Computed values

[PBEsol] Co3NiGe2Si2 (Pm): average nearest-neighbor distance at the 10-coordinate Co site = 2.506 angstrom
[PBEsol] Pt2Co2GeSi3 (Pm, monoclinic): average nearest-neighbor distance at the 10-coordinate Co site = 2.575 angstrom
[r2SCAN] HfCo2NiSi4 (Pm, monoclinic): average nearest-neighbor distance at the 10-coordinate Co site = 2.541 angstrom
[PBE] PtCo3Si4 (Pm, monoclinic): average nearest-neighbor distance at the 10-coordinate Co site = 2.524 angstrom
[PBEsol] Pt3CoGe2Si2 (Pm): average nearest-neighbor distance at the 10-coordinate Co site = 2.583 angstrom
[LDA] CoPdNi2Ge4 (Pm, monoclinic): average nearest-neighbor distance at the 10-coordinate Co site = 2.547 angstrom
[PBE] PtPdCo2Si4 (Pm): average nearest-neighbor distance at the 10-coordinate Co site = 2.531 angstrom
[PBE] PtCo2NiSi4 (Pm, monoclinic): average nearest-neighbor distance at the 10-coordinate Co site = 2.504 angstrom